HSE06 hybrid DFT gives Ir2PdGa3(110) (space group P4/mmm) (6.2 Å slab) a calculated band gap of 0.00 eV.

HSE06 hybrid DFT gives the (100) surface of Sr2Ni3 (space group Immm) (6.3 Å film) a density of states within about 0.2 eV of the Fermi level of 0.581 states/eV per atom.

DFT (PBEsol) predicts that substitutional aluminum on the gallium site (Al_Ga) in Mg5Ga2 (space group C2/c) (1 of 8 replaced) has a lattice constant a of 9.174 Å, a lattice constant b of 13.61 Å, a lattice constant c of 5.972 Å, a mean distance from the doped site to its 10 nearest neighbours of 2.939 Å and a change in volume per atom of 0.655 %.

DFT (PBEsol) gives NbW4Mo (space group P3m1) an elastic constant C33 of 456.7 GPa, an elastic constant C44 of 146.7 GPa, a Poisson's ratio (Hill average) of 0.301, a longitudinal speed of sound in a polycrystal of 5.409 km/s, a transverse speed of sound in a polycrystal of 2.888 km/s and an elastic Debye temperature of 382.3 K.

Experimentally, V2O3 (R-3c) has an ordered moment of 1.2 μB (for V). TM gives corundum-type V2O3 a density of states within about 0.2 eV of the Fermi level of 0.594 states/eV per atom, a spin polarisation near the Fermi level of 92.77 % and a largest spin moment on one atom of 1.858 μB.

r2SCAN meta-GGA gives a neutral missing chromium atom (v_Cr) in K2Cr2O7 (space group C2/c) (44-atom host supercell, chemical potentials taken from the elemental phases) a formation energy of 14.14 eV.

r2SCAN meta-GGA predicts that CoNi3Cu4 (space group P-4m2) has a lattice constant a of 3.557 Å and a lattice constant c of 6.984 Å.

DFT (PBEsol) gives RhCoNiAl3(11-20) (space group P3m1) (4.1 Å slab) a density of states within about 0.2 eV of the Fermi level of 0.709 states/eV per atom and a largest spin moment on one atom of 0.000 μB.